With DFT-PBEsol, we obtain for monoclinic PbCd<sub>5</sub>Se<sub>6</sub> (C2/m) a K<sub>0</sub> of 67 GPa.
With PET-OMat-S (machine-learned potential), we obtain for tetragonal IrPtNi<sub>2</sub>Ge<sub>2</sub> (P4mm) a K<sub>0</sub> of 200 GPa.
Calculations on orthorhombic Ba<sub>2</sub>SnO<sub>4</sub> (Pbam) with HSE12 yield a K<sub>0</sub> of 104 GPa.
Calculations on Li2Ga2Se3Te (C2) with PET-MAD-S 1.6 (machine-learned potential) yield a K<sub>0</sub> of 35 GPa.
Calculations on Pd3Si (C2/m) with PET-MAD-S 1.6 (machine-learned potential) yield a K<sub>0</sub> of 149 GPa.
Calculations on tetragonal TiZn<sub>2</sub>Ir (P4/mmm) with DFT-PBEsol yield a K<sub>0</sub> of 173 GPa.
With DFT-PBEsol, we obtain for SrCa2Ga3 (P4/mmm) a K<sub>0</sub> of 39 GPa.
With SevenNet-0 (machine-learned potential), we obtain for K3NaTe2 (P-4m2) a K<sub>0</sub> of 14 GPa.
With DFT-PBEsol, we obtain for orthorhombic Al<sub>5</sub>As<sub>3</sub>Sb<sub>2</sub> (Imm2) a K<sub>0</sub> of 63 GPa.
Calculations on tetragonal SrZn<sub>2</sub>P<sub>2</sub> (I4/mmm) with DFT-PBEsol yield a K<sub>0</sub> of 64 GPa.
With DFT-r2SCAN, we obtain for tetragonal SnPbTi<sub>2</sub>O<sub>6</sub> (I4mm) (remark: doubtful: two programs disagree under PBEsol) a K<sub>0</sub> of 75 GPa.
With PET-OMAD-S (machine-learned potential), we obtain for hexagonal NbRu<sub>2</sub> (P-6m2) a K<sub>0</sub> of 243 GPa.
Calculations on ZrNbTi2Si4 (Pm) with DFT-PBEsol yield a K<sub>0</sub> of 164 GPa.
With DFT-PBEsol, we obtain for monoclinic Li<sub>2</sub>PbGeTe<sub>3</sub>Se (Cm) a K<sub>0</sub> of 20 GPa.
Calculations on Ir2AuZn3 (P4/mmm) with PET-OMAD-S (machine-learned potential) yield a K<sub>0</sub> of 185 GPa.
With DFT-PBEsol, we obtain for tetragonal Ta<sub>2</sub>Nb<sub>2</sub>Ru (I4/mmm) a K<sub>0</sub> of 225 GPa.
Calculations on YZrNi4Ga2 (P-6m2) with MACE-MPA-0 (machine-learned potential) yield a K<sub>0</sub> of 116 GPa.
With DFT-PBEsol, we obtain for tetragonal Be<sub>2</sub>CuAlTe<sub>4</sub> (I-42m) a K<sub>0</sub> of 59 GPa.
Calculations on tetragonal V<sub>2</sub>Al (I4/mmm) with PET-OMAD-S (machine-learned potential) yield a K<sub>0</sub> of 144 GPa.
Calculations on Lu4SnC2As (P-6m2) with DFT-PBEsol yield a K<sub>0</sub> of 97 GPa.
With DFT-PBEsol, we obtain for tetragonal Cs<sub>2</sub>FeF<sub>5</sub> (P4/mmm) a K<sub>0</sub> of 24 GPa.
With PET-MAD-S 1.6 (machine-learned potential), we obtain for trigonal SnGe<sub>3</sub>C<sub>8</sub> (P3m1) a K<sub>0</sub> of 194 GPa.
With DFT-PBEsol, we obtain for tetragonal CuSc<sub>2</sub>ZrO (P4/mmm) a K<sub>0</sub> of 128 GPa.
Calculations on tetragonal TiRu<sub>5</sub>Al<sub>4</sub> (P4/mmm) with PET-MAD-S 1.6 (machine-learned potential) yield a K<sub>0</sub> of 198 GPa.